First-principles data

Within HSE06 hybrid DFT, C26H16N8O4 (space group P-1) is found to have a calculated band gap of 2.15 eV.
Within r2SCAN meta-GGA, monoclinic Cu3POSe3 (space group Cm) is found to have an electron mass parallel to the b-axis of 0.16 m_e, an effective mass m_n* for electrons 8° away from the c axis of 0.30 m_e and a CB effective mass m_e* at 8° from the a* direction of 0.50 m_e.
In the lab, Cs3SrCu2(SCN)7 (tetragonal) shows a refractive index of 1.6982 (single crystal, at 589 nm, along c). Within r2SCAN shifted to the HSE06 gap, tetragonal Cs3SrCu2(SCN)7 (space group I-42m) is found to have a refractive index in the long-wavelength limit of 1.85, an electronic dielectric constant of 3.42, a refractive index at 589 nm of 1.90, a static electronic birefringence of 0.158, a refractive-index anisotropy at 589 nm of 0.177 and an Abbe number V_d of 24.
Within HSE06 hybrid DFT, tetragonal CsK2AgO2 (space group I4/mmm) is found to have a calculated band gap of 2.78 eV.
Within r2SCAN+rVV10, orthorhombic La4AuO4I3 (space group Amm2) is found to have a hole mass along the b-axis of 2.6 m_e, a hole effective mass along c of 3.6 m_e and a hole eff. mass (a direction) of 5.6 m_e.
Sr5(BO3)3Cl (space group C2221) was studied in r2SCAN meta-GGA, where its ratio of bulk to shear moduli (K/G) equals 2.63, its longitudinal sound velocity equals 5.43 km s⁻¹, its transverse speed of sound equals 2.72 km s⁻¹, its average sound velocity equals 3.06 km s⁻¹, its T_Debye equals 372 K and its glass limit of κ_lat equals 1.0 W/m-K.
Within r2SCAN+rVV10, triclinic NpCl2F5 (space group P-1) is found to have a ΔE to next VB (same spin) of 0.14 eV.
CuScSe2 (space group C2/m) was studied in r2SCAN meta-GGA, where its formation energy equals -1.26 eV atom⁻¹.
Within r2SCAN meta-GGA, orthorhombic Ba2Pd3Ge5 (space group Ibam) is found to have an unscreened plasma frequency of 3.13 eV, an rms electron group velocity at E_F of 4.28 ×10⁵ m/s, a resistivity–mean free path product (ρλ) of 23.2 ×10⁻¹⁶ Ω m², a smallest principal plasma frequency of 2.66 eV, a highest plasma frequency ω_p in any direction of 3.34 eV and a figure of merit ρλ along the optimal transport axis of 20.3 ×10⁻¹⁶ Ω m².
orthorhombic SrLu2Se4 (space group Pnma) was studied in r2SCAN+rVV10, where its electric field gradient (EFG) V_zz at strontium nuclei equals -0.27 ×10²¹ V/m², its η_Q(Sr) equals 0.10, its Sr quadrupolar coupling constant C_Q (absolute value) equals 1.99 MHz and its highest pure quadrupole resonance frequency of strontium equals 0.332 MHz.
Within r2SCAN+rVV10, RbAgBaI4 (space group P21/m) is found to have a Bader volume averaged over Rb sites of 30.7 Å3, a Bader volume averaged over Ag sites of 23.9 Å3, a Bader volume averaged over Ba sites of 29.4 Å3 and a Bader volume averaged over I sites of 52.0 Å3.
orthorhombic IrGe2 (space group Pnnm) was studied in r2SCAN meta-GGA, where its free-carrier plasma energy without interband screening equals 5.05 eV, its minimum unscreened plasma energy over polarizations equals 3.81 eV, its ħω of the lowest plasmon equals 18.88 eV, its opaque-surface solar absorptance α_sol equals 51 %, its visible light transmittance of a 10 nm film equals 37 % and its width of the energy range where the principal components of Re ε differ in sign equals 0.00 eV.
orthorhombic Cs2VO4H (space group Cmc2_1) was studied in r2SCAN meta-GGA, where its energy spacing of the two uppermost valence bands equals 0.00 eV.
LiSrWF8 (space group I-4) was studied in r2SCAN+U, where its net spin moment equals 0.09 μB per atom.
Within r2SCAN meta-GGA, rhombohedral RhPt2Au (space group R-3m) is found to have a site-averaged Rh spin moment (incl. induced contributions) of 1.22 μB and a site-averaged Pt spin moment (incl. induced contributions) of 0.36 μB.
Within HSE06 hybrid DFT, rhombohedral BiScTe3 (space group R3m) is found to have a calculated E_g (direct) of 1.44 eV and a calculated band gap with SOC of 0.00 eV.
tetragonal Sr2Pd3Al4Ge (space group P-4m2) was studied in r2SCAN meta-GGA, where its formation energy equals -0.67 eV atom⁻¹.
monoclinic Sr3Ag4In7 (space group C2/m) was studied in r2SCAN meta-GGA, where its density of states at the Fermi level equals 0.43 per eV per atom.
Within r2SCAN+SOC, monoclinic Zn3AsIBr2 (space group Pm) is found to have a r²SCAN energy gap with spin-orbit interaction of 1.86 eV.
Within r2SCAN+rVV10, trigonal Rb3P2Br9 (space group P-3m1) is found to have an electric field gradient (EFG) V_zz at phosphorus nuclei of -1.92 ×10²¹ V/m² and a η_Q(P) of 0.00.
rhombohedral Sn5O(PO4)6 (space group R-3) was studied in r2SCAN meta-GGA, where its average net Bader charge per Sn atom equals 2.73 e, its average net Bader charge per P atom equals 3.91 e and its average net Bader charge per O atom equals -1.48 e.
Within r2SCAN meta-GGA, orthorhombic CuAu2Zn3 (space group Cmmm) is found to have a formation energy of -0.18 eV atom⁻¹.
La3ScSb2 (space group Immm) was studied in r2SCAN+rVV10, where its Sc local moment equals 0.68 μB and its Sb local moment equals -0.04 μB.
Within r2SCAN meta-GGA, Co4PdGa5 (space group P4/mmm) is found to have an elastic modulus c11 of 238 GPa, an elastic modulus c12 of 143 GPa, an elastic modulus c13 of 145 GPa, an elastic modulus c33 of 263 GPa, an elastic modulus c44 of 98.5 GPa and an elastic modulus c66 of 106 GPa.
Within r2SCAN+rVV10, monoclinic Tl3TmSc2Se6 (space group C2/m) is found to have a DOS effective mass m_d* of the conduction band of 4.4 m_e, an effective density of states at the conduction band edge at 300 K of 2.3e+20 cm⁻³, an energy difference between the first and second conduction bands of 0.01 eV, a valence-band hole effective mass of 0.27 m_e, a hole DOS effective mass of 0.32 m_e and a valence band effective density of states N_v at 300 K of 4.5e+18 cm⁻³.
Within r2SCAN+rVV10, Ba3PtBi3 (space group C2/m) is found to have a calculated band gap of 0.00 eV.
rhombohedral SnV3Br8 (space group R-3m) was studied in HSE06 hybrid DFT, where its calculated E_g (direct) equals 3.25 eV and its calculated band gap with SOC equals 3.20 eV.
Ba2VOF6 (space group Cc) was studied in HSE06 hybrid DFT, where its calculated band gap equals 3.52 eV.
CsTaSiS5 (space group P-1) was studied in r2SCAN+rVV10 shifted to the HSE06 gap, where its refractive index in the long-wavelength limit equals 2.57, its electronic dielectric constant equals 6.62, its refractive index at 589 nm equals 2.96, its static electronic birefringence equals 0.613, its refractive-index anisotropy at 589 nm equals 1.019 and its photon energy at which the direct absorption coefficient reaches 1 μm⁻¹ equals 1.70 eV.
orthorhombic Rb2TeS (space group Pnma) was studied in r2SCAN+rVV10, where its electron mass parallel to the a-axis equals 1.1 m_e, its m_e*[001] equals 1.4 m_e and its electron mass parallel to the b-axis equals 2.0 m_e.
Within r2SCAN meta-GGA, monoclinic BaPt3Ge2 (space group C2/m) is found to have a Bader volume averaged over Ba sites of 22.7 Å3, a Bader volume averaged over Pt sites of 21.3 Å3 and a Bader volume averaged over Ge sites of 15.2 Å3.
Within r2SCAN meta-GGA, hexagonal Sc3Hf3FeAs2 (space group P-62m) is found to have an As quadrupolar coupling constant C_Q (absolute value) of 2.00 MHz and a highest pure quadrupole resonance frequency of arsenic of 1.00 MHz.